DFT results

*AlH$_2$F → *AlH$_2$ + *F over Ru(0001) was studied in optB88-vdW//rev-vdW-DF2 (remark: the same calculation in rev-vdW-DF2 missed its lab check), where its activation energy (E$_a$) relative to the adsorbed reactant state equals 1.88 eV and its TS energy vs. gas-phase reactant equals -1.47 eV.
the reaction Rh(CH2CHCHCH2)(Cp)* → Rh(CH2CHCCH2)(Cp)* + H* on Rh(211) precovered with 11.2 H per nm² (1.78 nm² surface supercell) was studied in r²SCAN+rVV10//rev-vdW-DF2 (remark: the same calculation in rev-vdW-DF2 missed its lab check on clean surfaces' barriers; the slab's lower magnetic state isn't used), where its activation energy (E$_a$) relative to the adsorbed reactant state equals 0.53 eV and its TS energy vs. gas-phase reactant equals -2.93 eV.
Within optB88-vdW//rev-vdW-DF2, *MoOF → *MoO + *F over Mo(110) (remark: the same calculation in rev-vdW-DF2 missed its lab check) is found to have an activation energy (E$_a$) relative to the adsorbed reactant state of 0.76 eV.
Within RPBE//rev-vdW-DF2, the reaction Al(CH3CH(CH2)CH3)(Cp)* → Al(CH3CH(CH2)CH3)* + (Cp)* on Al/Sc-terminated Al3Sc(111) is found to have an activation energy (E$_a$) relative to the adsorbed reactant state of 0.15 eV.
Within RPBE//rev-vdW-DF2, the reaction HBr* → Br* + H* on Si-terminated TiSi(210) (axes b < c < a) (remark: the saddle is mainly another motion than the bond's breaking) is found to have an activation energy (E$_a$) relative to the adsorbed reactant state of 0.04 eV and a TS energy vs. gas-phase reactant of -0.06 eV.
Within optB88-vdW//rev-vdW-DF2, Al(C$_2$H$_5$)$_2$F* → Al(C$_2$H$_5$)F* + C$_2$H$_5$* on Al-terminated γ-TiAl(110) (remark: the same calculation in rev-vdW-DF2 missed its lab check) is found to have an activation energy (E$_a$) relative to the adsorbed reactant state of 0.05 eV and a TS energy vs. gas-phase reactant of -1.56 eV.
the reaction SiH3OH* → SiH2OH* + H* on W(110) was studied in optB88-vdW//rev-vdW-DF2 (remark: the same calculation in rev-vdW-DF2 missed its lab check; it probably has a faster way to split), where its activation energy (E$_a$) relative to the adsorbed reactant state equals 0.03 eV and its TS energy vs. gas-phase reactant equals -2.57 eV.
CHNH$_2$(a) → CHNH(a) + H(a) on NiSi(111)-Ni/Si was studied in optB88-vdW//rev-vdW-DF2 (remark: the same calculation in rev-vdW-DF2 missed its lab check), where its activation energy (E$_a$) relative to the adsorbed reactant state equals 1.04 eV.
the reaction Al(CH3CH(CH2)CH3)2(Cp)* → Al(CH3CH(CH2)CH3)(Cp)* + CH3CH(CH2)CH3* on Al-terminated Al3Ti(110) was studied in RPBE//rev-vdW-DF2 (remark: the path may rise further; only an estimate, as no saddle converged; the reactant is unbound in this method, so this means little), where its activation energy (E$_a$) relative to the adsorbed reactant state equals 1.03 eV.
Within r²SCAN+rVV10//rev-vdW-DF2, the reaction SiBr3Cl* → SiBr3* + Cl* on Si-terminated tetragonal MoSi2(112) (remark: the same calculation in rev-vdW-DF2 missed its lab check) is found to have an activation energy (E$_a$) relative to the adsorbed reactant state of 0.86 eV and a TS energy vs. gas-phase reactant of 0.31 eV.
Within optB88-vdW//rev-vdW-DF2, the reaction W(CH3)5* → W(CH3)4* + CH3* on Si-terminated tetragonal WSi2(112) (remark: the same calculation in rev-vdW-DF2 missed its lab check; further bonds break past the saddle) is found to have an activation energy (E$_a$) relative to the adsorbed reactant state of 0.02 eV.
Within rev-vdW-DF2, dissociation of adsorbed SiF$_3$CH$_3$ into adsorbed SiF$_2$CH$_3$ and an adsorbed F atom on Ni-terminated δ-Ni$_2$Si(100) (axes b < a < c) (remark: this method missed its lab check; the saddle is mainly another motion than the bond's breaking) is found to have an activation energy (E$_a$) relative to the adsorbed reactant state of 1.06 eV and a TS energy vs. gas-phase reactant of 0.64 eV.
Within RPBE//rev-vdW-DF2, the reaction Ti(N(CH3)2)3(NH3)(Cp)* → Ti(N(CH3)2)2(NH3)(Cp)* + N(CH3)2* on N/Ti-terminated TiN(100) (remark: only an estimate, as no saddle converged) is found to have an activation energy (E$_a$) relative to the adsorbed reactant state of 1.21 eV.
Within r²SCAN+rVV10//rev-vdW-DF2, the reaction Ir(C2H4)2(acac)* → Ir(CH3C(O)CC(CH3)O)(C2H4)2* + H* on Ir(211) (acac: acetylacetonate) (remark: the same calculation in rev-vdW-DF2 missed its lab check; it probably has a faster way to split) is found to have an activation energy (E$_a$) relative to the adsorbed reactant state of 0.93 eV and a TS energy vs. gas-phase reactant of -2.98 eV.
CH$_2$CHCHC(a) → CHCHCHC(a) + H(a) on IrAl(110)-Al/Ir was studied in rev-vdW-DF2 (remark: this method missed its lab check), where its activation energy (E$_a$) relative to the adsorbed reactant state equals 0.75 eV.
Within rev-vdW-DF2, the surface reaction CHC_ads → CH_ads + C$_{ads}$ at the Co/Si-terminated (110) surface of CoSi$_2$ (remark: this method missed its lab check) is found to have an activation energy (E$_a$) relative to the adsorbed reactant state of 1.70 eV.
the splitting of Al(CH$_3$)F$_2$* into AlF$_2$* and CH$_3$* on the RuAl(100) surface with aluminum as the outermost layer was studied in rev-vdW-DF2 (remark: this method missed its lab check), where its activation energy (E$_a$) relative to the adsorbed reactant state equals 1.48 eV and its TS energy vs. gas-phase reactant equals -0.94 eV.
Within r²SCAN+rVV10//rev-vdW-DF2, the elementary step Al(CH$_3$)$_3$Cl* + * → Al(CH$_3$)$_3$* + Cl* on Al$_3$Ta(110) with Al termination (remark: the same calculation in rev-vdW-DF2 missed its lab check; only an estimate, as no saddle converged) is found to have an activation energy (E$_a$) relative to the adsorbed reactant state of 0.40 eV.
Within rev-vdW-DF2, the reaction Mo(cyclo[CCHCHCHCHCH])* → Mo* + cyclo[CCHCHCHCHCH]* on Mo/N-terminated β-Mo2N(001) (remark: this method missed its lab check) is found to have an activation energy (E$_a$) relative to the adsorbed reactant state of 0.84 eV.
the reaction SiH2OCH3* → SiHOCH3* + H* on Si-terminated NbSi2(10-12) was studied in RPBE//rev-vdW-DF2 (remark: the surface itself rearranges), where its activation energy (E$_a$) relative to the adsorbed reactant state equals 0.39 eV.
Within RPBE//rev-vdW-DF2, *CH$_2$CHO → *CHCHO + *H over Cu(111) is found to have an activation energy (E$_a$) relative to the adsorbed reactant state of 1.21 eV.
the reaction SiCl3CH2CHCH2* → SiCl2CH2CHCH2* + Cl* on Si-terminated IrSi(011) (axes b < a < c) was studied in RPBE//rev-vdW-DF2, where its activation energy (E$_a$) relative to the adsorbed reactant state equals 1.28 eV and its TS energy vs. gas-phase reactant equals 1.19 eV.
the reaction Ni(Me-amd)2* → Ni(Me-amd)* + Me-amd* on Si-terminated NiSi2(111) (Me-amd: N,N'-dimethylacetamidinate) was studied in r²SCAN+rVV10//rev-vdW-DF2 (remark: the same calculation in rev-vdW-DF2 missed its lab check), where its activation energy (E$_a$) relative to the adsorbed reactant state equals 0.52 eV and its TS energy vs. gas-phase reactant equals -3.77 eV.
Within optB88-vdW//rev-vdW-DF2, *CH$_3$NC → *CH$_2$NC + *H over Co(0001) (remark: the same calculation in rev-vdW-DF2 missed its lab check) is found to have an activation energy (E$_a$) relative to the adsorbed reactant state of 1.10 eV.